Calculated properties

an O vacancy with added 2 F near the interface of nitrided SiO2 on the polar faces of 4H-SiC, 0.6 Å into the amorphous SiO2 from interface 2, the C face, (000-1), of 4H-SiC against nitrided SiO2 by HSE06 (remark: one site in one model; its rebonding leaves an atom further out short of a bond; its depth differs with its charge) -> net magnetic moment (spin only) in charge state -2 0.00 μB